Computed values

## C14H14O6 (P-1)
r2SCAN+rVV10 results
hole effective mass at 9° from the b axis: 1.9 mₑ
m_h at 4° to [100]: 5.8 mₑ

## BiMnS2Cl (Pnma)
r2SCAN meta-GGA results
hole mass along the a-axis: 2.7 mₑ
c-axis hole effective mass: 3.5 mₑ
b-axis hole mass m_h,b: 3.8 mₑ

## HgAl₂Po₄ (I4̄)
r2SCAN+rVV10 results
effective mass of holes in the a–b plane: 0.42 mₑ
c-axis hole effective mass: 0.51 mₑ

## Tl₂Ni(SeO₃)₂ (C2/m)
r2SCAN+U+rVV10 results
m_h* (19° from a*): 1.9 mₑ
b-axis hole mass m_h,b: 3.2 mₑ
m* of holes at 19° from the c-axis: 12 mₑ

## Li₄CuAt₅ (R3m)
r2SCAN+rVV10 results
effective mass of holes in the a–b plane: 0.72 mₑ

## Sr₂AgNpO₆ (C2/m)
r2SCAN meta-GGA results
b-axis hole mass m_h,b: 1.3 mₑ
c-axis hole effective mass: 1.8 mₑ

## Na₂HgSnSe₄ (I4̄)
r2SCAN+rVV10 results
effective mass of holes in the a–b plane: 1.3 mₑ
c-axis hole effective mass: 0.46 mₑ

## Li5NiF8 (Cmmm)
r2SCAN+U results
c-axis hole effective mass: 24 mₑ
hole mass along the a-axis: 24 mₑ
b-axis hole mass m_h,b: 28 mₑ

## TbBiCl₆ (C2)
r2SCAN+rVV10 results
m_h* (20° from a*): 2.1 mₑ
m* of holes at 20° from the c-axis: 4.3 mₑ
b-axis hole mass m_h,b: 5.6 mₑ

## Ca₂Al₂SiO₇ (P4̄2₁m)
r2SCAN meta-GGA results
effective mass of holes in the a–b plane: 8.3 mₑ
c-axis hole effective mass: 3.1 mₑ

## KZnSbS₃ (P2₁/m)
r2SCAN+rVV10 results
b-axis hole mass m_h,b: 0.93 mₑ
hole mass 8° off [101]: 2.5 mₑ
hole mass 10° off [101̄]: 14 mₑ

## Au(NO₂)(NO₃)₄ (P2₁/c)
r2SCAN+rVV10 results
m* of holes at 11° from the c-axis: 13 mₑ

## KBiCl₆ (P1)
r2SCAN+rVV10 results
m_h at 13° to [100]: 0.89 mₑ
hole mass 20° off [11̄0]: 2.5 mₑ
hole effective mass at 6° from the normal to the ab plane: 20 mₑ

## Tl3Ac2UTe6 (C2/m)
r2SCAN+rVV10 results
m_h at 8° to [100]: 17 mₑ
b-axis hole mass m_h,b: 36 mₑ

## K₂Al₂O(OH)₆ (Aea2)
r2SCAN meta-GGA results
c-axis hole effective mass: 4.1 mₑ
b-axis hole mass m_h,b: 7.2 mₑ
hole mass along the a-axis: 15 mₑ

## CsTlZnF₆ (Imma)
r2SCAN meta-GGA results
hole mass along the a-axis: 0.78 mₑ
c-axis hole effective mass: 2.7 mₑ
b-axis hole mass m_h,b: 4.1 mₑ